Task: estimate the r2SCAN result for a (110) surface slab of GaZnScCa (~7 Å thick).
Answer: work function Φ 3.60 eV

Task: estimate the r2SCAN+D3(BJ) result for Lu substituting for La (next to 3 As, 2 Bi and 1 Sb) in La4As2SbBi [P2/m] (1 in 16).
Answer: mean density of states in a window of roughly ±0.4 eV centred on E_F 0.133 states/eV per atom

Task: estimate the optB88-vdW result for the point defect Sc_{Ca} in 6R-CaSi₂ [R3̄m] (site fraction 1/8).
Answer: mean density of states in a window of roughly ±0.4 eV centred on E_F 0.265 states/eV per atom

Task: estimate the r2SCAN+D3(BJ)-ATM result for the point defect Pᵢ[0] in monoclinic VRbP₂S₇ [C2] (33-atom supercell, elemental reference states).
Answer: energy of formation 1.30 eV